Calculated properties

Calculations on the reaction Si(CH3)(OH)2-NHSiH3 + HF + HCl (aq, Si-N cleavage, SiCN cluster model) (3 further explicit waters, etchant at 1 mol/L, its parts already together, associative path) with r2SCAN-D4/SMD//B3LYP-D4 (remark: this method missed its lab check) yield a Gibbs free energy of the reactant complex relative to the separated reactants at 25 °C of -0.1 kJ mol⁻¹, a G_rel of the Si–F bond-forming, H-transfer transition state TS1 (25 °C, zero at separated reactants) of 24.1 kJ mol⁻¹, a ΔG(separated reactants → intermediate adduct) at 25 °C of -10.4 kJ mol⁻¹ and a relative free energy of the product complex (PC) at 25 °C, with the sum of the isolated reactants set to zero of -76.3 kJ mol⁻¹.

Calculations on the aqueous cleavage of the Si-Si bond of Si(OH)3-SiH(SiH3)2 (a cluster model of silicon) by HF2⁻ (3 further explicit waters, etchant at 1 mol/L, associative path) with ωB97M-V/C-PCM//B3LYP-D4 (remark: this method missed its lab check) yield a Gibbs free energy of the reactant complex relative to the separated reactants at 25 °C of 5.5 kJ mol⁻¹, a first transition-state free energy referenced to the reactants at infinite separation (silicon–fluorine bond formation, 25 °C) of 48.7 kJ mol⁻¹, a ΔG(INT1, adduct) at 25 °C relative to separated reactants of 26.1 kJ mol⁻¹, a ΔG(separated reactants → TS2) for Si–Si bond cleavage at 25 °C of 43.1 kJ mol⁻¹, a free energy of intermediate 2, with the bond cleaved and a new group on the centre, relative to the isolated reactants at 25 °C of 8.7 kJ mol⁻¹ and a free energy of the H-transfer transition state TS3 relative to the isolated reactants at 25 °C of 23.1 kJ mol⁻¹.